Calculated properties

r2SCAN meta-GGA run on amorphous In-Ga oxide (In:Ga = 1:1), O atom (bonded to 3 In and 1 Ga; to 2 In and 1 Ga without the defect; 3.01 Å from the defect) at interstitial H (charge -1; as a hydroxyl; nearest metals Ga at 2.6 Å, In at 2.7 Å, In at 2.9 Å, In at 2.9 Å and Ga at 2.9 Å) (remark: such values missed their lab check; a learned potential made the glass; metals trap two of the electrons, and in HSE06 such forms are almost never as stable as charge +1; the sign means little, as η is near 1) finished: ¹⁷O C_Q = -3.57 MHz, EFG asymmetry parameter η = 0.95
HSE06 on r2SCAN geometries run on amorphous mixed oxide of indium, gallium and zinc in the atomic proportions 2:1:3, O atom (bonded to 1 In, 1 Ga and 2 Zn; 2.88 Å from the defect) at interstitial H (charge -1; as a hydroxyl; nearest metals Zn at 2.3 Å, Zn at 2.4 Å, Zn at 2.5 Å, Zn at 2.6 Å and In at 2.8 Å) (remark: such values missed their lab check; a learned potential made the glass; metals trap two of the electrons, and in HSE06 such forms are almost never as stable as charge +1; includes a lasting rearrangement of the glass) finished: ¹⁷O C_Q = 3.32 MHz
LAK on r2SCAN geometries run on amorphous In-Ga-Zn oxide (In:Ga:Zn = 2:3:1), O atom (bonded to 1 In and 2 Ga; 3.83 Å from the defect) (the higher in coupling of 2 such) at interstitial H (charge +1; as a hydroxyl; nearest metals Ga at 2.5 Å, In at 2.6 Å, In at 2.6 Å, In at 2.8 Å and Zn at 3.2 Å) (remark: such values missed their lab check; a learned potential made the glass; includes a lasting rearrangement of the glass) finished: ¹⁷O C_Q = 5.07 MHz
r2SCAN with semicore states run on non-crystalline In-Zn oxide of metal composition In:Zn = 1:5, O atom (bonded to 1 In and 3 Zn at 1.93 to 2.29 Å) (the higher in coupling of 2 such), pristine, quenched model 3 (remark: such values missed their lab check; a learned potential made the glass) finished: ¹⁷O C_Q = 2.10 MHz